orthorhombic VRuPtAu (Pmmm), (100) biaxial strain, ε = -3% by DFT (r2SCAN) (remark: doubtful) → volume per atom 14.5 Å^3/atom
triclinic Li2InAlSeS3 (P1) by M08-HX → calculated smallest direct gap 5.961 eV
monoclinic Ca2PdSn3 (Cm) by DFT (r2SCAN) → near-Fermi-level density of states (DOS, window half-width ≈ 0.2 eV) 0.376 states/eV per atom, direction-averaged ωp 3.061 eV, ⟨ρλ⟩ (orientational average) 31.13 10⁻¹⁶ Ω m²
cubic ordered Ta0.5Nb0.5W (F-43m) by LAK (remark: doubtful) → average Fermi velocity 6.177 10⁵ m/s
rhombohedral VSe2 (R3m) by r²SCAN+D3(BJ)-ATM → magnetic moment 0.33 μ_B/atom
monoclinic Ba2LaNbO6 (C2/m), ε = +2% along [100], all other strain components zero by PET-MAD-S 1.6 (machine-learned potential) (remark: without LO-TO splitting) → highest optical phonon frequency at Γ 731 cm-1
cubic MnRhBi (F-43m) by r²SCAN+rVV10 → magnetic moment 1.27 μ_B/atom
α-B (R-3m), +1.5% uniaxial strain along [11-20] by DFT (r2SCAN) → mean lateral strain ε_lat -0.233 %